First-principles data

Within r2SCAN+rVV10, a hexagonal nickel antimonide (101̄0)/cubic indium arsenide (110) stack is found to have a shortest distance across of 2.51 Å and an interface dipole of 0.219 eV. a face-centered cubic aluminum (111)/hexagonal zirconium diboride (0001) stack was studied in r2SCAN+rVV10, where its work of separation equals 3.55 J/m², its shortest distance across equals 2.77 Å and its contact potential equals -0.626 eV. Within r2SCAN+rVV10, an orthorhombic dimolybdenum carbide (010)/rhombohedral aluminum fluoride (011̄2) stack is found to have a shortest distance across of 2.18 Å and an interface dipole of -1.79 eV. Within r2SCAN+rVV10, a cubic gallium arsenide (110)/M'-type gadolinium tantalate (001) stack is found to have a work of separation of 0.601 J/m², a shortest distance across of 1.94 Å and an interface dipole of 0.507 eV. a cubic tetrairon nitride (111)/titanium disilicide (001) [Fddd] stack was studied in r2SCAN+rVV10, where its work of separation equals 4.33 J/m², its shortest distance across equals 2.36 Å and its contact potential equals 0.999 eV. Within r2SCAN+rVV10, a hexagonal beryllium (0001)/chalcopyrite CuBS₂ (101) stack, fit 3 (remark: this method failed a lab check: work of separation) is found to have a work of separation of 1.56 J/m². the tetragonal magnesium fluoride (100)/cubic cadmium telluride (100) heterojunction, fit 2 was studied in r2SCAN+rVV10 with HSE06 band edges, where its valence offset (film less substrate) equals -5.98 eV and its conduction offset (film less substrate) equals 2.36 eV. the orthorhombic strontium zirconate (010)/B1 magnesium oxide (100) heterojunction was studied in r2SCAN+rVV10 with HSE06 band edges, where its valence offset (film less substrate) equals -0.345 eV and its conduction offset (film less substrate) equals -1.73 eV.